| Formula | Space group | Method | Computed width of the largest electronic gap close to EF [eV] | Computed highest occupied to lowest unoccupied eigenvalue gap [eV] |
|---|---|---|---|---|
| Y2Sc5InN8 | P4/mmm | r²SCANh | 1.224 | 1.224 |